Task: estimate the GGA-PBEsol result for the band of the O-H stretch of OH bonded to Ta (3 modes per cell) at the reacting site before the step Ta-O-H* + HfCl4 → Ta-O-HfCl3* + HCl (earlier: TaCl5 binds at O-H and loses Cl as HCl, then H2O replaces the grafted group's Cl with OH, releasing HCl (four times)) on SiO2(101) (α-cristobalite, 4.9 single silanols/nm²) (1.6 nm² cell) (remark: such values missed their lab check in r2SCAN+rVV10).
Answer: intensity-weighted mean harmonic frequency 3716 cm^-1

Task: estimate the r2SCAN+rVV10 result for the band of the O-H stretch of OH bonded to two Hf (4 modes per cell) on hydroxylated (001) surface of monoclinic HfO2 with 7.6 bridging OH groups per nm² (1.1 nm² cell) (remark: such values missed their lab check in r2SCAN+rVV10).
Answer: intensity-weighted mean harmonic frequency 3819 cm^-1, anharmonic vibrational frequency in the Morse approximation 3633 cm^-1 and harmonic wavenumber after deuteration (H → D) 2780 cm^-1